Simulation summary

## Mo2P3F3 [Cmmm]
r2SCAN+SOC results
remark: doubtful: it includes the strain energy of another functional's geometry
ΔHf: -0.93 eV atom⁻¹

## Li3CuB4C4 [P2/m]
DFT (PBE) results
ΔHf: -0.25 eV atom⁻¹

## rhombohedral ZrMg₂GeO₆ [R3]
LAK results
remark: doubtful: it includes the strain energy of another functional's geometry
ΔHf: -2.90 eV atom⁻¹

## tetragonal InIrPt₂ [P4/mmm]
DFT (PBEsol) results
ΔHf: -0.17 eV atom⁻¹